First-principles data

r²SCAN predicts that an O atom (bonded to 3 In; 3.59 Å from the defect) at an O vacancy (charge +2; the missing O was bonded to 2 In, 1 Ga and 1 Zn; nearest metals In at 2.3 Å, In at 2.3 Å, Zn at 2.5 Å, Ga at 2.9 Å and Ga at 3.2 Å) in a-InGaZnO4 (remark: not checked against measurements; a learned potential made the glass; without the cell's charged background, about 0.2 eV higher per unit of positive charge; with the core hole its sign may differ) has an initial-state O 1s binding-energy shift (relative to its element's mean in the defect-free film) of -0.09 eV and an initial-state O 1s binding-energy shift (relative to the same atom without the defect) of 0.29 eV.